{"formula": "BaMg4", "sg": "I4/mmm", "xc": "r2SCAN meta-GGA", "highest vibration at Γ, without the longitudinal shift [cm⁻¹]": 219, "lowest optical vibration [cm⁻¹]": 83, "frequency of Ba in step with its own copies [cm⁻¹]": 64}
{"formula": "LaY2PdAg2", "sg": "P4/mmm", "xc": "r2SCAN meta-GGA", "highest vibration at Γ, without the longitudinal shift [cm⁻¹]": 166, "lowest optical vibration [cm⁻¹]": 47, "frequency of La in step with its own copies [cm⁻¹]": 74}
{"formula": "fluorite-type niobium dihydride", "sg": "Fm-3m", "xc": "r2SCAN meta-GGA", "highest vibration at Γ, without the longitudinal shift [cm⁻¹]": 1294, "lowest optical vibration [cm⁻¹]": 1059, "frequency of H with the other atoms held [cm⁻¹]": 1177}
{"formula": "trigonal IrMgK3H6", "sg": "P312", "xc": "r2SCAN meta-GGA", "highest vibration at Γ, without the longitudinal shift [cm⁻¹]": 2129, "lowest optical vibration [cm⁻¹]": 20, "frequency of H in step with its own copies [cm⁻¹]": 1298}